Simulation summary

Compound	Symmetry	System	Theory	Remark	Substitution energy [eV]
InN	-	Nb replacing In (NbIn), site fraction 1/18	DFT-LDA	doubtful: it includes the strain energy of another functional's geometry	-1.41
Cd3Zn2S2Se3	Cm	I substituting for Se (next to 1 Cd and 3 Zn), 1 in 9	r2SCAN meta-GGA	-	1.63
alpha′-InAg<sub>3</sub>	-	Sr replacing Ag (SrAg), site fraction 1/24	r2SCAN meta-GGA	doubtful	0.14
cubic BiRhSe	P2<sub>1</sub>3	Pt replacing Rh (PtRh), site fraction 1/8	SevenNet-0 (machine-learned potential)	-	0.13
orthorhombic NiRhLaP<sub>2</sub>	Cmme	Al replacing Ni (AlNi), site fraction 1/6	DFT (PBEsol)	-	1.72
orthorhombic ZnK2Ge2O6	C222_1	mercury-for-zinc substitution (HgZn), 1 in every 4 substituted	r2SCAN meta-GGA	-	3.09
monoclinic Cd<sub>3</sub>MgS<sub>3</sub>Te	Cm	Sb replacing Te (SbTe) (next to 3 Cd and 1 Mg), site fraction 1/4	PBEsol+D3	doubtful: it includes the strain energy of another functional's geometry	1.47
CaBi2SnO6	R3	Ga substituting for Sn, 1 in 4	DFT (PBEsol)	-	1.24
monoclinic AlSc<sub>5</sub>YN<sub>7</sub>	Cm	O replacing N (ON) (site 2 of 7), site fraction 1/14	HSE06 hybrid DFT	doubtful: it includes the strain energy of another functional's geometry	-2.82
triclinic SnLa<sub>3</sub>O<sub>3</sub>	P-1	Se replacing O (SeO) (site 3 of 3), site fraction 1/12	optB88-vdW	doubtful: it includes the strain energy of another functional's geometry	3.53
Cd3SnSe4	I-42m	Li substituting for Sn, 1 in 4	DFT-LDA	doubtful: it includes the strain energy of another functional's geometry	-2.19
tetragonal Mn<sub>3</sub>N<sub>2</sub>	P4/mmm	Ti replacing Mn (TiMn) (5-fold site), site fraction 1/24	r²SCAN+rVV10	-	-1.85
Ga4As3Sb	Pmm2	Sn substituting for As (site 1 of 2), 1 in 12	SCAN+rVV10	doubtful: it includes the strain energy of another functional's geometry	1.19
tetragonal Pd<sub>3</sub>La<sub>2</sub>Ca	P4/mmm	Sr replacing La (SrLa), site fraction 1/8	r2SCAN meta-GGA	-	0.30
orthorhombic ordered Mg<sub>0.5</sub>Zn<sub>0.5</sub>O	Cmmm	F replacing O (FO) (site 3 of 4), site fraction 1/12	r2SCAN meta-GGA	-	1.35
tetragonal PtIr	P4/nmm	Rh replacing Ir (RhIr), site fraction 1/16	DFT (PBEsol)	-	-0.14
tetragonal AgTi<sub>2</sub>	I4/mmm	Ru replacing Ag (RuAg), site fraction 1/9	r²SCAN+SOC	doubtful: it includes the strain energy of another functional's geometry	-0.69
Y2Pt3ZnGa4	C222	Au substituting for Pt (4-fold site), 1 in 9	MS-PBEl	doubtful: it includes the strain energy of another functional's geometry	0.58
rhombohedral Zn<sub>5</sub>Mg<sub>2</sub>S<sub>6</sub>Se	R3m	In replacing Zn (InZn) (site 5 of 5), site fraction 1/15	r²SCAN+D3(BJ)	doubtful: it includes the strain energy of another functional's geometry	1.80
D022 Pd<sub>3</sub>Ta	I4/mmm	Mg replacing Pd (MgPd) (site 1 of 2), site fraction 1/27	r2SCAN meta-GGA	-	0.65
tetragonal Co<sub>4</sub>Mn<sub>3</sub>Si	I4/mmm	Al replacing Si (AlSi), site fraction 1/4	DFT (PBEsol)	-	0.44
tsumoite (BiTe)	-	Y replacing Bi (YBi) (site 3 of 3), site fraction 1/18	HSE06+D3(BJ)	doubtful: it includes the strain energy of another functional's geometry	-0.80
tetragonal LaBaSb	I4/mmm	Sn replacing Sb (SnSb), site fraction 1/10	r2SCAN meta-GGA	-	0.91
tetragonal Au<sub>2</sub>Nb<sub>3</sub>	I4/mmm	Cu replacing Au (CuAu), site fraction 1/10	r²SCAN-L	doubtful: it includes the strain energy of another functional's geometry	0.42
tetragonal AlHfC<sub>2</sub>	P4/mmm	Sn replacing Al (SnAl), site fraction 1/8	r²SCAN+SOC	-	1.67
L12 Pt<sub>3</sub>Cr	-	Cu replacing Pt (CuPt), site fraction 1/24	DFT (PBEsol)	-	0.23
V3Cr4	R-3	Ta substituting for V, 1 in 12	DFT (PBEsol)	-	0.51
tetragonal Al<sub>4</sub>Mg<sub>8</sub>Ba	I4/mmm	Ca replacing Mg (CaMg) (10-fold site), site fraction 1/32	MS-PBEl	doubtful: it includes the strain energy of another functional's geometry	0.35
Rh2O3(II)-type Al<sub>2</sub>O<sub>3</sub>	-	Zr replacing Al (ZrAl), site fraction 1/16	DFT (PBEsol)	doubtful: the cell isn't fully relaxed	2.04
La3BiO7	Cmcm	Ba substituting for La (7-fold site), 1 in 12	SevenNet-l3i5 (machine-learned potential)	-	3.75
cubic Cu<sub>5</sub>Pd<sub>5</sub>B<sub>2</sub>	F-43m	O replacing B (OB), site fraction 1/4	MACE-MPA-0 (machine-learned potential)	-	0.35
Y2TeSe	P63/mmc	I substituting for Se, 1 in 8	HSE06 hybrid DFT	-	2.96